Computed values

With DFT-HSE06, we obtain for Zr$_3$Hf$_3$Ge$_2$P (P$\bar{6}$2m, hexagonal) a calculated band gap of 0.00 eV.
Calculations on LiSrSb (P4/nmm, tetragonal) with DFT-HSE06 yield a lattice constant a of 4.743 Å, a lattice constant c of 7.387 Å, a density of 4.322 g/cm³, a mean distance to the nearest neighbour of 3.034 Å and a mean distance from Sb to its 4 nearest neighbours of 2.879 Å.